DFT results

The reaction [C8H20NSi]* + Hf(NMe2)4 → NMe2* + [C8H20NSi]Hf(NMe2)3* (Hf(NMe2)4 = tetrakis(dimethylamido)hafnium) at a full inhibitor layer of butyl(dimethylamino)dimethylsilane (bound by SiMe2(nBu)(NMe2) → SiC8H20N* + ½ H2; 2.0 per nm²) on clean (110) surface of tungsten (supercell area 1.48 nm², p_gas = 10 Pa) was studied in transition-state theory on optB88-vdW//r2SCAN+rVV10 (remark: not checked against measurements; from a constrained structure, not a true saddle; with estimated vibrations), where its log10 of the rate constant of the reaction from the adsorbed state in s⁻¹ (250 °C) equals -20.8.